Computed values

crystal	symmetry	case	theory	remark	electron effective mass [m_e]
cubic NO2	Im-3	-	rev-vdW-DF2	-	4.34
CCl3F3Pb	C2/m, monoclinic	-	LDA	-	1.81
SnGe2Si3N8	Cc, monoclinic	-	PBEsol	-	0.35
ZrLi2Na2S2O2	C2/m, monoclinic	-	WC	-	1.55
Mg5ZnSe3Te3	P3m1	+0.75% biaxial strain in the (11-20) plane	HLE17	-	0.23
Cs4Pb2Cl4IBr3	Amm2	-	vdW-DF-C09	-	0.33
AtBr2F	Cmc21, orthorhombic	-	rVV10	-	1.03
CaSc2O4	Pnma	+3% uniaxial strain along [010]	r2SCAN	-	1.03
SrHOF	P63mc, hexagonal	shear strain of +1.5% between the [1-100] and [11-20] directions	mBJ	-	0.61
VNbAl2O8	Pmma, orthorhombic	under biaxial strain of -1.2% in the (001) plane	r2SCAN	doubtful	3.77
C2As2F12N2Te4	P21/c, monoclinic	-	rVV10	doubtful	1.91
Mg3BeS2Se2	R3m, rhombohedral	under biaxial strain of -2.25% in the (10-10) plane	r2SCAN	doubtful	0.45